crystal	case	method	remark	core-level Cl 2p3/2 binding-energy shift (relative to Cl bonded to Si in gaseous SiMe2Cl2, after adding the adsorbate-free surface's work function) [eV]
pristine C54 TiSi2(001)	Cl atom (in C2H6ClSi; bonded to Si, and to Ti of the surface) of reacted SiMe2Cl2 (split into C2H6ClSi (on Si and Ti) and Cl (on Ti)), coverage 0.64 per nm²	PBEsol ΔSCF on r2SCAN+rVV10 geometries	not checked against measurements; the thin slab distorts; the surface is metastable, as it has a lower form; other products may be lower	-1.96